Simulation summary

- tetragonal AuCu2Zn intermetallic (P4/mmm, No. 123): optB88-vdW density of states within about 0.2 eV of the Fermi energy 0.305 states/eV per atom, Fermi-surface average of vF 9.318 10⁵ m/s
- tetragonal HfAl2Mn3 intermetallic (P4/mmm, No. 123): PBEsol (remark: doubtful: it relaxed to a cell whose proportions differ from the given one's by over 8%) magnetization M 0.78 μ_B/atom
- rhombohedral Ca3SiO5 (R3m, No. 160): PBEsol theoretical electronic band gap 3.27 eV
- TaMoSSe3 (P3m1): HSE06+D3(BJ) second-order elastic constant C33 86.26 GPa, second-order elastic constant C44 20.14 GPa, Poisson's ratio (Hill) 0.234
- LiNbOsSn (F-43m): PBEsol low-frequency dielectric constant 45.1
- orthorhombic ordered Sc0.5In0.5N (Pmmn, No. 59): r2SCAN ρ 6.455 g/cm^3, average nearest-neighbor distance ⟨dNN⟩ 2.258 Å, unit-cell parameter a 3.260 Å, lattice constant b 4.596 Å, unit cell dimension c 6.448 Å, average nearest-neighbor distance at the 6-coordinate In site 2.321 Å
- CdIn2S4 (I4/m): r2SCAN theoretical smallest valence-to-conduction band gap at the same k-point 1.874 eV [measured: CdIn2S4 (spinel, Fd-3m): smallest direct gap 2.62 eV (300 K, allowed transition, optical)]
- Cd6S5Se (P31m): HSE06 average volume per atom 26.1 A^3/atom
- orthorhombic Sc4Fe3RuIn4 intermetallic (Imm2, No. 44): PBEsol average nearest-neighbor distance around Fe (CN = 14) 2.982 Å
- tetragonal Zr2Hf2CN3 (P4/mmm, No. 123): LDA (remark: doubtful: it includes the strain energy of another functional's geometry) enthalpy of formation -1.95 eV per atom
- VNb3 (P4/mmm): HSE12 average volume per atom 16.7 A^3/atom
- rhombohedral zirconium mercury telluride ZrHgTe2 (R-3m, No. 166): PBEsol second-order elastic constant C13 17.44 GPa, second-order elastic constant C33 34.03 GPa, second-order elastic constant C44 14.28 GPa, Poisson's ratio (Hill) 0.251, longitudinal sound speed in the polycrystalline material 2.517 km/s, transverse elastic wave velocity in the polycrystal 1.451 km/s